Cu3ZnGa3 [P4mm]; r2SCAN meta-GGA; density 7.95 g/cm³; cohesive energy 3.16 eV/atom; states at Fermi level 0.231 per eV per atom